DFT results

[RPBE on rescaled r²SCAN geometries] Os (space group P63/mmc), free-standing 2.38 nm thick (0001) film, 11 atomic layers (remark: not checked against measurements): formation energy per atom relative to the parent bulk crystal at 0 K = 0.208 eV/atom, surface excess energy based on nominal area at 0 K = 2.77 J/m2
[DFT (r2SCAN)] sudburyite (PdSb) (space group P63/mmc), r2SCAN structure: specific Sharvin conductance, (0001) plane = 0.776 ×10¹⁵ S/m², specific Sharvin conductance, (10-10) plane = 0.723 ×10¹⁵ S/m², specific Sharvin conductance, (11-20) plane = 0.747 ×10¹⁵ S/m², specific Sharvin conductance, (10-11) plane = 0.730 ×10¹⁵ S/m²
[rev-vdW-DF2] reaction Pt(MeCp)(CH3)3* → Pt(MeCp)(CH2)(CH3)2* + H* on Pt(111) (remark: this method missed its lab check): barrier height from the adsorbed reactant to the transition state = 0.91 eV, apparent activation barrier, referenced to the gas-phase reactant = -0.55 eV
[one-shot HSE06 on r²SCAN+rVV10 orbitals and geometries] free-standing (101) slab of polar orthorhombic (Pca21) HfO2 with 12 cation layers, polar axis: c, cell area: 36 Å², adsorbed H2O: 3 per face, H⁺ moved from positive to negative face: 1 (remark: this method missed its lab check; some molecules are loosely bound and turn easily; sensitive to the arrangement of H; the k-mesh can miss a band edge): bulk-based ionization potential (IP) of the positive polar face = 7.72 eV, ionisation energy from the bulk band edge (polarisation's negative face) = 6.54 eV
[r²SCAN + SOC] CaLiGe2 (space group Pnma), structure optimized with r2SCAN, axes chosen so that c > a > b: specific Sharvin conductance, (111) plane = 0.320 ×10¹⁵ S/m²
[DFT (r2SCAN)] oxygen vacancy near the a-HfO2/a-InGaZnO4 interface, 2.6 Å into the amorphous InGaZnO4 from interface 2, total charge +2, reaction: H in the O vacancy + H on a nearby anion → the vacancy + H2 (remark: one path at one site in one model; the end was held apart, and is no minimum; the H2 is bound to the site; not checked against measurements): reaction energy (negative = exothermic) = 1.62 eV
[harmonic transition-state theory on r²SCAN+rVV10//rev-vdW-DF2] Ta(CH3)3(a) → Ta(CH3)2(a) + CH3(a) at the Si-terminated TaSi2(10-12) surface (remark: the same calculation in rev-vdW-DF2 missed its lab check on barriers; the surface itself rearranges): log10 of the forward rate constant in s⁻¹ at 200 °C = 8.1, log10 of the forward rate constant in s⁻¹ at 300 °C = 9.1, log10 of the forward rate constant in s⁻¹ at 400 °C = 9.8
[harmonic transition-state theory on rev-vdW-DF2] the reaction CHCHC(C(C)(CH))CHCHC* → CHCHCCHCHC* + CHCC* on Ru(10-11) (remark: this method missed its lab check on barriers): log10 of the forward rate constant in s⁻¹ at 200 °C = 3.4, log10 of the forward rate constant in s⁻¹ at 300 °C = 5.2, log10 of the forward rate constant in s⁻¹ at 400 °C = 6.5, log10 of the reverse rate coefficient in s⁻¹ per surface site at 300 °C, for unit coverages of the reacting species = -1.5
[B2GP-PLYP-D3(BJ)//ωB97X-D3(BJ)] gaseous ScH(OMe)2, name: hydridodimethoxoscandium (remark: not checked against measurements): vertical ionization potential = 9.20 eV, ionization energy (adiabatic) = 8.53 eV, vertical first electron affinity = 0.12 eV, adiabatic electron affinity = 0.33 eV, first VDE of the corresponding monoanion = 0.54 eV
[r²SCAN+rVV10] free-standing (001) slab of polar orthorhombic (Pca21) Hf0.5Zr0.5O2 with 4 cation layers, adsorbed OH⁻/H⁺ pairs at 1 per 26 Å² (anion on the positive face, cation on the negative), alternately stacked Hf and Zr planes, polar direction parallel to c (remark: not checked against measurements): effective coordination number (ECN) in cation layer 1, counting from the positively polarised face = 5.5, effective coordination number (ECN) in cation layer 2, counting from the positively polarised face = 6.8, effective coordination number (ECN) in cation layer 3, counting from the positively polarised face = 6.6, effective coordination number (ECN) in cation layer 4, counting from the positively polarised face = 5.7
[r²SCAN+rVV10] lead-doped Hf0.5Zr0.5O2, monoclinic P21/c polymorph, 9.38% cation-site substitution, 4.69% of O sites vacant as compensation, 0 GPa, Zr15Hf14Pb3O61 quasirandom supercell, single configuration (remark: not checked against measurements): relative energy with respect to the ferroelectric Pca2_1 phase = 1.5 meV per formula unit
[PBEsol ΔSCF on r²SCAN+rVV10 geometries] gaseous trifluoroiodomethane (CF3I), F atom (bonded to C; one of 3 alike), isolated molecule: binding energy Eb of the fluorine 1s level with respect to the vacuum level on a scale anchored to one measured peak = 694.54 eV, F 1s binding energy minus that of F bonded to H in gaseous HF = 0.23 eV
[PBE0-D3(BJ) on r²SCAN+rVV10 geometries] amorphous silicon oxycarbide with 9% C and no H (modelled as Si42C10O64), reaction Si-O + H2 → Si-H + H-O of one molecule with one Si-O bond, at one 1.61 Å bond picked as typical, with the attacked Si bonded to 4 O, and the leaving O to 2 Si at an angle of 121° to the bond (remark: the glass is a bond-switching model; the attacked bond doesn't fully break): computed zone-center band gap of the transition-state supercell = 7.19 eV, computed zone-centre energy gap of the cell at the product geometry = 7.04 eV
[DFT (r2SCAN)] diamond cubic elemental silicon, Ga_Si–Cu_i complex, net charge 0 e (remark: such values missed their lab check; one k-point can split like atoms by about 0.3 eV; the frozen core may make Si's shifts 10 to 20% too large): initial-state Si 2p core-level shift (CLS) in binding energy vs. pristine bulk, mean over 3 atoms 4.8 Å from the defect centre = -0.08 eV
[ωB97X-D3(BJ)] reactant complex of the gas-phase reaction Mo(MeCp)(CO)(NO) + Si(NH2)4 → MoH(NHSi(NH2)3)(MeCp)(CO)(NO), singlet; second reactant: a molecular model of an amino group; surface modeled: silicon nitride: S − ΣS(free reactants) at 298 K, 1 bar = -184.5 J/(mol K), total Hirshfeld charge of the reactant 1 fragment = -0.17 e
[DFT (r2SCAN)] rhodium aluminide (RhAl) (space group Pm-3m), freestanding 0.57-nm-diameter nanowire oriented along the [110] direction, 8 atoms per unit cell, composition Al4Rh4: density of states at the Fermi level = 0.421 states/(eV atom)